Simulation summary

formula, space group, system, theory, remark, result
free pair of neutral chromium and niobium atoms, -, "state: lowest found, energy reference: free atoms", scalar-relativistic r²SCAN, not checked against measurements, interaction energy (2 Å apart) -1.629 eV
"process e⁻ + ZrCl4(C2H4) → ZrCl4⁻ + C2H4 (DEA, gas phase)", -, -, r²SCAN-D4//ωB97X-D3(BJ), not checked against measurements, thermochemical threshold energy at 0 K -1.32 eV
reaction H2* → 2 H* on Al-terminated θ-CuAl2(001) precovered with 15.7 Al per nm², -, slab area 1.46 × 10⁻¹⁴ cm² per cell, optB88-vdW//rev-vdW-DF2, the same calculation in rev-vdW-DF2 missed its lab check on clean surfaces' barriers; the surface itself rearranges, "reverse activation barrier from the separately adsorbed products 0.95 eV; energy of the transition state relative to the gas-phase reactant 0.71 eV; energy of the transition state less that on the clean surface, both relative to the gas 0.09 eV"
bare W(110) surface, -, "reaction Hf(NMe2)4 → C8H23HfN4* + H* (by C-H scission; Hf(NMe2)4 = tetrakis(dimethylamido)hafnium) at a full inhibitor layer of methanesulfonic acid (bound by MeSO3H → CH3SO3* + ½ H2; 6.1 per nm²), less one molecule per cell,, at a gas pressure of 10 Pa, in a 1.48 nm² simulation cell", transition-state theory on rev-vdW-DF2//r²SCAN+rVV10, "not checked against measurements; a lower path may exist; a product has no bond to the surface, and might desorb; an unconfirmed saddle; the inhibitors move aside, over an unknown barrier; with estimated vibrations", log10 of the reverse rate constant in s⁻¹ (250 °C) 0.5
monoclinic Ca2Pd2Ga, C2/c, "structure optimized with r2SCAN, axes chosen so that a > c > b", LAK + Boltzmann transport with a constant relaxation time, the same calculation in r2SCAN missed its lab check on Hall coefficients for a constant mean free path; the mean Hall coefficient's sign depends on the scattering that is assumed; so anisotropic that a polycrystal's value can lie far from the mean, ordinary weak-field Hall coefficient at 295 K (negative if electron-like) (averaged over directions) -1.35 ×10⁻¹⁰ m³/C
Ir20Al80 (amorphous), -, generated by melt quenching, LDA on PBEsol geometries, a learned potential made the glass, density of states at the Fermi level 0.30 states/(eV atom)
amorphous InGaZnO4 (a-InGaZnO4), -, "O atom (neighbours Zn at 1.90 Å (which has 3 O), Zn at 2.00 Å (4 O), In at 2.17 Å (5 O); 2.03 Å from the defect) at an O vacancy (charge +2; the missing O was bonded to 1 In and 3 Zn; nearest metals Zn at 2.2 Å, In at 2.2 Å, Zn at 2.4 Å, Zn at 2.5 Å and Zn at 3.3 Å), spectral broadening 1 eV, measured ZnO peak used as the energy calibration standard", r²SCAN with a full core hole, such values missed their lab check; a learned potential made the glass, onset of the O K-edge absorption (where the cross-section reaches 0.25 Mb) 531.65 eV; centroid of the O K-edge absorption (over 528 to 548 eV) 537.97 eV; peak energy of the O K-edge absorption (1st of 3 peaks) 533.5 eV; peak energy of the O K-edge absorption (2nd of 3 peaks) 537.6 eV; peak energy of the O K-edge absorption (3rd of 3 peaks) 542.3 eV
a 4-layer stack of H-MoTe2 in AbA BcB AbA BaB stacking, -, "sites lettered from the bottom, anions in capitals", rev-vdW-DF2, not checked against measurements, calculated band gap 0.8 eV
substitutional fluorine impurity (F_O) in an amorphous oxide of In and Zn in the atomic ratio 1:2, -, "Q = +1, fluoride ion, CN = 3, r(Zn–F) = 1.96/2.00/2.07 Å", r²SCAN, a learned potential made the glass, "highest harmonic wavenumber of the defect's atoms, with the host held 431 cm-1; Bader charge of that F -0.78 e"
gas-phase dissociation Ti(NCO)(OMe)3 → Ti(OMe)3 + NCO, -, -, PBE0-D3(BJ)//ωB97X-D3(BJ), not checked against measurements, bond dissociation energy at 0 K 4.33 eV
dissociation of CH4* into CH3* and H* on the Si-terminated TiSi(210) surface (lattice parameters b < c < a), -, -, harmonic transition-state theory on r²SCAN+rVV10//rev-vdW-DF2, the same calculation in rev-vdW-DF2 missed its lab check on barriers, "log10 of the forward rate constant in s⁻¹ (200 °C) 0.8; log10 of the forward rate constant in s⁻¹ (300 °C) 2.7; log10 of the forward rate constant in s⁻¹ (400 °C) 4.1; log10 of the backward rate constant in s⁻¹ (300 °C, per site at unit coverages) 7.4; log10 of the reaction probability per collision from the gas (300 °C) -9.2"
bare Cu(100) surface, -, "full inhibitor layer of (dimethylamino)trimethylsilane (bound by SiMe3(NMe2) → SiC5H14N* + ½ H2), 1.01 nm² periodic slab, molecular surface concentration 2.0 nm⁻²", optB88-vdW//r²SCAN+rVV10, r2SCAN+rVV10 missed its lab check on layers' densities and losses; the full layer is unfavourable at 200 °C and 100 Pa, mean reaction energy per molecule -0.21 eV; reaction energy of putting back the most weakly held molecule -0.19 eV
sapphire (Al2O3), -, "point defect Zr_Al, charge 0, spin 1/2, about C1 symmetry, nucleus: Al with 6 O at 1.84 to 1.97 Å, 3.57 Å from the atom with the most spin", DD-PBE0 on HSE06 geometries, "the sign means little, as η is near 1", quadrupole coupling eQVzz/h of ²⁷Al 2.58 MHz
Si(110) with an overlayer of SiO2, -, Si atom (bonded to 4 Si at 2.35 to 2.36 Å; 3.0 Å from the defect's centre; 6.5 Å into the Si from the interface) at interstitial H (charge +1; 7.6 Å into the Si from the interface) in a stack, r²SCAN ΔSCF on HSE06 geometries, atoms' shifts narrowly missed their lab check; one small model of the interface; the frozen core made Si's shifts 12% too large in test molecules, core-level Si 2p binding-energy shift (relative to the mean line inside the Si without the defect) 0.41 eV
Cr at the Cu(111)/α-Al2O3(0001) coincidence interface with O-terminated α-Al2O3, -, "1 solute per 0.72 nm², 13:4 surface unit cell match, twist angle 13.9°, Al2O3 strain -4.2% and -4.2%", RPBE, "not checked against measurements; an idealized interface, with no sites tried inside the Al2O3; a lower, rearranged form isn't counted; the host has moments that may be an artifact", segregation energy from a substitutional site in bulk Cu (negative if bound) (most stable site) -3.31 eV
first transition state in the aqueous cleavage of the Si-C bond of Si(OH)3-CH(SiH3)2 (a cluster model of SiC or SiCO) by OH⁻, -, "3 further explicit waters, etchant at 1 mol/L, associative path; at this point: Si-O forms", B3LYP-D4/C-PCM, -, Si-C distance (bond to the leaving group) 1.872 Å; magnitude of the imaginary frequency 171 cm-1; Si-O distance (forming bond) 2.419 Å; angle between the forming bond and the bond to the leaving group 84 degrees
gas-phase addition of CH3OH to WOF4 to form W(CH3O)(OH)F4, -, -, transition-state theory with Eckart tunneling on r²SCAN-D4//ωB97X-D3(BJ) (ωB97X-V for some structures), not checked against measurements; may be far slower at low pressure, "log10 of the rate constant in cm³ molecule⁻¹ s⁻¹ (100 °C, high-pressure limit) -17.8; log10 of the rate constant in cm³ molecule⁻¹ s⁻¹ (200 °C, high-pressure limit) -17.1; log10 of the rate constant in cm³ molecule⁻¹ s⁻¹ (300 °C, high-pressure limit) -16.6; log10 of the rate constant in cm³ molecule⁻¹ s⁻¹ (400 °C, high-pressure limit) -16.2"
surface reaction CH2CHC_ads → CHCHC_ads + H_ads on single-crystal Ru(10-11), -, -, r²SCAN+rVV10//rev-vdW-DF2, the same calculation in rev-vdW-DF2 missed its lab check, activation barrier from the adsorbed reactant 0.34 eV
amorphous In-Ga-Zn oxide (In:Ga:Zn = 4:1:1), -, "O atom (bonded to 2 In and 1 Zn; 3.60 Å from the defect) at interstitial H (charge -1; as a hydroxyl; nearest metals Zn at 2.3 Å, Ga at 2.5 Å, In at 2.5 Å, Zn at 2.7 Å and Ga at 2.8 Å)", LAK on r²SCAN geometries, "such values missed their lab check; a learned potential made the glass; it may ionize in a larger cell; metals trap two of the electrons, and in HSE06 such forms are almost never as stable as charge +1", quadrupole coupling C_Q of ¹⁷O 3.75 MHz
gas-phase reaction ZrBr4 + H2O → ZrBr3(OH) + HBr, -, -, PBE0-D3(BJ), not checked against measurements; the saddle lies below the separated products; the barrier from the reactants' complex may be much higher, "activation enthalpy at 298 K (one step, from separated reactants) 19.0 kJ/mol; activation entropy at 298 K and 1 bar (one step, from separated reactants) -128 J/(mol K)"
wurtzite AlN, P63mc, "Cd on Al's site, in its lowest form at each charge", HSE06, not checked against measurements, change in formation energy at a hydrostatic volume change of -1.5% (charge 0) 200 meV; change in formation energy at a hydrostatic volume change of +1.5% (charge 0) -196 meV; change in formation energy at -2% biaxial strain in the (001) plane (charge 0) 491 meV; change in formation energy at +2% biaxial strain in the (001) plane (charge 0) -489 meV; change in formation energy at -1% strain under uniaxial stress along [100] in the most favourable orientation (charge 0) 86 meV; change in formation energy at +1% strain under uniaxial stress along [100] in the most favourable orientation (charge 0) -89 meV
anatase TiO2 with 1 Sn for Ti in 8 formula units, -, "(001) film at 0% biaxial strain, space group P-42m, the ideal anatase cell's axes a ≤ b, single domain at 0 K and fixed strain", PBEsol, the same calculation in r2SCAN+rVV10 missed its lab check, mean static permittivity 49.2; static permittivity normal to the film 24.9; static permittivity along a 61.4; static permittivity along b 61.4; static permittivity along c 24.9
"PCl3 on low-cristobalite SiO2(101) with OSiMe3 and OH densities of 2.4 and 2.4 per nm², respectively", -, molecularly adsorbed at 0.61 per nm², RPBE-D3//r²SCAN+rVV10, "not checked against measurements; distant slab atoms move, so it may depend on the cell's size; one of several forms of this termination", adsorption energy (negative if bound) -0.34 eV
"Ru(tmm)(CO)2 + CH3OH → RuH(CH3O)(tmm)(CO)2 (oxidative addition, gas phase)", -, tmm: trimethylenemethane, ωB97X-D3(BJ), "a species has a lower, rearranged form", "O-H distance (broken bond, in the product) 2.36 Å; O-H Mayer bond order (broken bond, in the product) 0.04; Ru-O distance (new bond in the product) 2.03 Å; Ru-O Mayer bond order (new bond in the product) 0.70; Ru-H distance (new bond in the product) 1.66 Å; Ru-H Mayer bond order (new bond in the product) 0.54"